Ni2MgO3 (P-3m1) by PBEsol -> mean atomic volume 9.1 Å³/atom
MoHfO5 (Pm) by PBEsol -> unit cell dimension a 3.912 angstrom, unit-cell parameter b 3.763 angstrom, unit-cell edge length c 6.456 angstrom, ρ_calc 6.263 g/cm^3, ⟨dNN⟩ 1.878 angstrom, β angle of the conventional unit cell 98.52 deg
ZrHf2Se5Te (Cm), -3% (100) biaxial strain by optB88-vdW -> E_strained − E_unstrained 11.23 meV per atom, average of the two in-plane principal stresses (tension taken as positive) -2.201 GPa
Ta3C2 (R3m), lattice fixed to that of Zr3C2 by PBE -> ⟨dNN⟩ 2.264 angstrom, mean first-shell distance at the Ta site 2.321 angstrom